{"compound": "triclinic KBiCu2S3", "space_group": "P-1", "method": "r²SCAN", "Pugh's ductility index (B/G)": 2.16, "longitudinal elastic wave velocity (vl) [km/s]": 3.32, "transverse sound velocity [km/s]": 1.78, "Debye velocity [km/s]": 1.99, "Debye temperature θD [K]": 210, "minimum lattice thermal conductivity [W/m-K]": 0.48}
{"compound": "monoclinic NaMgSbTe3", "space_group": "P21/m", "method": "r2SCAN+rVV10", "closest Mg–Te contact distance [Å]": 2.78, "closest Sb–Te contact distance [Å]": 2.84, "closest Na–Te contact distance [Å]": 3.27}
{"compound": "tetragonal CaAg2V4O12", "space_group": "P4/nbm", "method": "r²SCAN", "second-order elastic constant C11 [GPa]": 97.6, "second-order elastic constant C12 [GPa]": 52.2, "second-order elastic constant C13 [GPa]": 48.8, "second-order elastic constant C33 [GPa]": 92.3, "second-order elastic constant C44 [GPa]": 25.5, "second-order elastic constant C66 [GPa]": 26.1}
{"compound": "monoclinic C5H4NO3PSn", "space_group": "P21/c", "method": "r2SCAN+rVV10", "closest H–C contact distance [Å]": 1.08, "closest N–C contact distance [Å]": 1.33, "dNN(C–C) [Å]": 1.39, "closest P–O contact distance [Å]": 1.52, "closest Sn–O contact distance [Å]": 2.11}